First-principles data

Crystal	Case	Method	Remark	Quadrupole coupling C_Q of ¹⁷O [MHz]	Field-gradient asymmetry η
amorphous InGaZnO4 (cooled at 3 K/ps)	O atom (neighbours Zn at 1.95 Å (which has 3 O), Zn at 1.95 Å (4 O), Zn at 2.09 Å (5 O), In at 2.10 Å (5 O); 2.7 Å from the defect) at an O vacancy holding two H (charge 0; as two H on metals; the missing O was bonded to 1 In, 1 Ga and 1 Zn; nearest metals Zn at 2.1 Å, In at 2.1 Å, Zn at 2.7 Å, Ga at 3.0 Å and Ga at 3.1 Å)	HSE06 on r²SCAN geometries	such values missed their lab check; a learned potential made the glass	-2.33	0.73